Computed values

* ordered MgS0.5Se0.5 (Pmn2_1): DFT (PBEsol) atomic volume 24.3 Å³/atom
* Y2Cu3Ga2 (C2/m): DFT-LDA atomic volume 16.7 Å³/atom
* CrBO4 (I-4): DFT (PBEsol) atomic volume 12.7 Å³/atom
* Ba2 Bi2 O2 Te3 (C2/m): DFT (PBEsol) atomic volume 29.3 Å³/atom